Computed values

| Crystal | Space group | System | Functional | Result |
|---|---|---|---|---|
| GeSi2N4 | P2_1/m, monoclinic | at 5 GPa | DFT (PBEsol) | a-axis length 7.678 Å; unit-cell edge length b 2.946 Å; lattice constant c 7.717 Å; crystallographic density D_x 4.045 g cm⁻³; average nearest-neighbour interatomic distance 1.737 Å |
| Y2GaBSb4 | Pm, monoclinic | - | PET-MAD-S 1.6 (machine-learned potential) | shear modulus (VRH average) 34.08 GPa; E_Hill 84.50 GPa; VRH Poisson's ratio 0.240; polycrystalline longitudinal sound velocity 4.191 km/s; isotropic aggregate V_S 2.452 km/s; Debye temperature Θ_D from the average sound velocity 268.9 K |